First-principles data

compound & symmetry & system & theory & lowest optical phonon at the zone centre (negative if imaginary) [cm⁻¹] \\
\hline
ZrNbSb & I4/mmm & +1% biaxial strain in the (100) plane & PET-MAD-S 1.6 (machine-learned potential) & 77.44 \\
Ga2AlP3 & P3m1 & - & GFN1-xTB (tight binding) & 46.45 \\
Ga4AlN2As3 & R3m & -0.5% biaxial strain in the (0001) plane & DFT-PBEsol & 45.32 \\
GaAl3N3As & Pm & +0.8% uniaxial strain along [100] & PET-OMat-S (machine-learned potential) & 109.2 \\